Calculated properties

a collision-limit estimate on CCSD(T)//PBE0-D3(BJ) run on the gas-phase reaction BCl2(OEt) → BCl(OEt) + Cl (remark: not checked against measurements) finished: log10 of an upper bound on the high-pressure rate constant in s⁻¹ (200 °C) = -37.3, log10 of an upper bound on the high-pressure rate constant in s⁻¹ (300 °C) = -27.7, log10 of an upper bound on the high-pressure rate constant in s⁻¹ (400 °C) = -21.0
a collision-limit estimate on ωB97M-V//PBE0-D3(BJ) run on gas-phase reaction SiH3(NC4H8) → SiH3 + NC4H8, NC4H8: pyrrolidino (remark: not checked against measurements) finished: log10 of an upper bound on the high-pressure rate constant in s⁻¹ (200 °C) = -22.4, log10 of an upper bound on the high-pressure rate constant in s⁻¹ (300 °C) = -15.2, log10 of an upper bound on the high-pressure rate constant in s⁻¹ (400 °C) = -10.1
a collision-limit estimate on CCSD(T)//PBE0-D3(BJ) run on the gas-phase reaction Si(CF3)Cl3 → Si(CF3)Cl2 + Cl (remark: not checked against measurements) finished: log10 of an upper bound on the high-pressure rate constant in s⁻¹ (200 °C) = -32.8, log10 of an upper bound on the high-pressure rate constant in s⁻¹ (300 °C) = -24.0, log10 of an upper bound on the high-pressure rate constant in s⁻¹ (400 °C) = -17.8
a collision-limit estimate on ωB97M(2)//PBE0-D3(BJ) run on gas-phase reaction BiMe2(iBu) → BiMe2 + iBu (remark: not checked against measurements) finished: log10 of an upper bound on the high-pressure rate constant in s⁻¹ (200 °C) = -3.6, log10 of an upper bound on the high-pressure rate constant in s⁻¹ (300 °C) = 0.5, log10 of an upper bound on the high-pressure rate constant in s⁻¹ (400 °C) = 3.3
a collision-limit estimate on CCSD(T)//PBE0-D3(BJ) run on the gas-phase reaction Ti(NMe2)2(OiPr)2 → Ti(NMe2)2(OiPr) + OiPr (remark: not checked against measurements) finished: log10 of an upper bound on the high-pressure rate constant in s⁻¹ (200 °C) = -29.1, log10 of an upper bound on the high-pressure rate constant in s⁻¹ (300 °C) = -20.4, log10 of an upper bound on the high-pressure rate constant in s⁻¹ (400 °C) = -14.3
a collision-limit estimate on CCSD(T)//PBE0-D3(BJ) run on gas-phase reaction SiCl3(NEtMe) → SiCl3 + NEtMe (remark: not checked against measurements) finished: log10 of an upper bound on the high-pressure rate constant in s⁻¹ (200 °C) = -25.6, log10 of an upper bound on the high-pressure rate constant in s⁻¹ (300 °C) = -17.7, log10 of an upper bound on the high-pressure rate constant in s⁻¹ (400 °C) = -12.1
a collision-limit estimate on CCSD(T)//PBE0-D3(BJ) run on the gas-phase reaction TaFCl4 → TaFCl3 + Cl (remark: not checked against measurements) finished: log10 of an upper bound on the high-pressure rate constant in s⁻¹ (200 °C) = -22.8, log10 of an upper bound on the high-pressure rate constant in s⁻¹ (300 °C) = -15.7, log10 of an upper bound on the high-pressure rate constant in s⁻¹ (400 °C) = -10.8
a collision-limit estimate on ωB97M-V//PBE0-D3(BJ) run on the gas-phase reaction Cu(dmap)2 → Cu(dmap) + dmap, dmap: 1-dimethylamino-2-propoxo (remark: not checked against measurements) finished: log10 of an upper bound on the high-pressure rate constant in s⁻¹ (200 °C) = -17.9, log10 of an upper bound on the high-pressure rate constant in s⁻¹ (300 °C) = -11.0, log10 of an upper bound on the high-pressure rate constant in s⁻¹ (400 °C) = -6.2
a collision-limit estimate on ωB97M-V//PBE0-D3(BJ) run on gas-phase reaction BH2(NH2) → BH(NH2) + H (remark: not checked against measurements) finished: log10 of an upper bound on the high-pressure rate constant in s⁻¹ (200 °C) = -32.4, log10 of an upper bound on the high-pressure rate constant in s⁻¹ (300 °C) = -23.8, log10 of an upper bound on the high-pressure rate constant in s⁻¹ (400 °C) = -17.7
a collision-limit estimate on ωB97M(2)//PBE0-D3(BJ) run on gas-phase reaction AsMe2(NEtMe) → AsMe2 + NEtMe (remark: not checked against measurements) finished: log10 of an upper bound on the high-pressure rate constant in s⁻¹ (200 °C) = -7.2, log10 of an upper bound on the high-pressure rate constant in s⁻¹ (300 °C) = -2.5, log10 of an upper bound on the high-pressure rate constant in s⁻¹ (400 °C) = 0.8
a collision-limit estimate on PBE0-D3(BJ) run on gas-phase reaction [WBr5]2 → 2 WBr5 (remark: not checked against measurements; a ground state's spin is unsure; spin-orbit coupling is treated only roughly) finished: log10 of an upper bound on the high-pressure rate constant in s⁻¹ (200 °C) = 12.7
a collision-limit estimate on PBE0-D3(BJ) run on gas-phase reaction Hf(MeCp)(OMe)3 → Hf(MeCp)(OMe)2 + OMe (remark: not checked against measurements) finished: log10 of an upper bound on the high-pressure rate constant in s⁻¹ (200 °C) = -29.4, log10 of an upper bound on the high-pressure rate constant in s⁻¹ (300 °C) = -20.8, log10 of an upper bound on the high-pressure rate constant in s⁻¹ (400 °C) = -14.8
a collision-limit estimate on PBE0-D3(BJ) run on gas-phase reaction Nb(NtBu)(OEt)3 → Nb(NtBu)(OEt)2 + OEt (remark: not checked against measurements) finished: log10 of an upper bound on the high-pressure rate constant in s⁻¹ (200 °C) = -26.4, log10 of an upper bound on the high-pressure rate constant in s⁻¹ (300 °C) = -18.2, log10 of an upper bound on the high-pressure rate constant in s⁻¹ (400 °C) = -12.3
a collision-limit estimate on ωB97M(2)//PBE0-D3(BJ) run on gas-phase reaction YCl3(NHMe2) → YCl3 + HNMe2 (remark: not checked against measurements) finished: log10 of an upper bound on the high-pressure rate constant in s⁻¹ (200 °C) = -0.1, log10 of an upper bound on the high-pressure rate constant in s⁻¹ (300 °C) = 3.1, log10 of an upper bound on the high-pressure rate constant in s⁻¹ (400 °C) = 5.3
a collision-limit estimate on r2SCAN-D4//PBE0-D3(BJ) run on the gas-phase reaction NiCl2(NH3) → NiCl2 + NH3 (remark: not checked against measurements) finished: log10 of an upper bound on the high-pressure rate constant in s⁻¹ (200 °C) = 3.5, log10 of an upper bound on the high-pressure rate constant in s⁻¹ (300 °C) = 5.7, log10 of an upper bound on the high-pressure rate constant in s⁻¹ (400 °C) = 7.3
a collision-limit estimate on ωB97M(2)//PBE0-D3(BJ) run on the gas-phase reaction [Zn(NEtMe)2]2 → 2 Zn(NEtMe)2 (remark: not checked against measurements) finished: log10 of an upper bound on the high-pressure rate constant in s⁻¹ (200 °C) = 2.7, log10 of an upper bound on the high-pressure rate constant in s⁻¹ (300 °C) = 5.8, log10 of an upper bound on the high-pressure rate constant in s⁻¹ (400 °C) = 8.0
a collision-limit estimate on ωB97M(2)//PBE0-D3(BJ) run on gas-phase reaction W(CO)5(PH3) → W(CO)4(PH3) + CO (remark: not checked against measurements) finished: log10 of an upper bound on the high-pressure rate constant in s⁻¹ (200 °C) = -2.8, log10 of an upper bound on the high-pressure rate constant in s⁻¹ (300 °C) = 1.0, log10 of an upper bound on the high-pressure rate constant in s⁻¹ (400 °C) = 3.6
a collision-limit estimate on ωB97M(2)//PBE0-D3(BJ) run on gas-phase reaction TaCl4(SMe) → TaCl4 + SMe (remark: not checked against measurements) finished: log10 of an upper bound on the high-pressure rate constant in s⁻¹ (200 °C) = -11.0, log10 of an upper bound on the high-pressure rate constant in s⁻¹ (300 °C) = -5.8, log10 of an upper bound on the high-pressure rate constant in s⁻¹ (400 °C) = -2.2
a collision-limit estimate on ωB97M-V//PBE0-D3(BJ) run on gas-phase reaction GeCl3(OPh) → GeCl3 + OPh (remark: not checked against measurements) finished: log10 of an upper bound on the high-pressure rate constant in s⁻¹ (200 °C) = -10.8, log10 of an upper bound on the high-pressure rate constant in s⁻¹ (300 °C) = -5.4, log10 of an upper bound on the high-pressure rate constant in s⁻¹ (400 °C) = -1.7
a collision-limit estimate on ωB97M(2)//PBE0-D3(BJ) run on gas-phase reaction SeMe(iPr) → SeMe + iPr (remark: not checked against measurements) finished: log10 of an upper bound on the high-pressure rate constant in s⁻¹ (200 °C) = -9.5, log10 of an upper bound on the high-pressure rate constant in s⁻¹ (300 °C) = -4.5, log10 of an upper bound on the high-pressure rate constant in s⁻¹ (400 °C) = -1.1
a collision-limit estimate on r2SCAN-D4//PBE0-D3(BJ) run on gas-phase reaction YCp2(SH) → YCp2 + SH (remark: not checked against measurements) finished: log10 of an upper bound on the high-pressure rate constant in s⁻¹ (200 °C) = -27.7, log10 of an upper bound on the high-pressure rate constant in s⁻¹ (300 °C) = -19.8, log10 of an upper bound on the high-pressure rate constant in s⁻¹ (400 °C) = -14.3
a collision-limit estimate on PBE0-D3(BJ) run on gas-phase reaction In(NEtMe) → In + NEtMe (remark: not checked against measurements; spin-orbit coupling is treated only roughly) finished: log10 of an upper bound on the high-pressure rate constant in s⁻¹ (200 °C) = -9.0, log10 of an upper bound on the high-pressure rate constant in s⁻¹ (300 °C) = -4.6, log10 of an upper bound on the high-pressure rate constant in s⁻¹ (400 °C) = -1.5
a collision-limit estimate on r2SCAN-D4//PBE0-D3(BJ) run on the gas-phase reaction SeFCl → SeCl + F (remark: not checked against measurements) finished: log10 of an upper bound on the high-pressure rate constant in s⁻¹ (200 °C) = -20.3, log10 of an upper bound on the high-pressure rate constant in s⁻¹ (300 °C) = -13.9, log10 of an upper bound on the high-pressure rate constant in s⁻¹ (400 °C) = -9.5
a collision-limit estimate on r2SCAN-D4//PBE0-D3(BJ) run on gas-phase reaction AlMeCl2(AsH3) → AlMeCl2 + AsH3 (remark: not checked against measurements) finished: log10 of an upper bound on the high-pressure rate constant in s⁻¹ (200 °C) = 11.7, log10 of an upper bound on the high-pressure rate constant in s⁻¹ (300 °C) = 12.6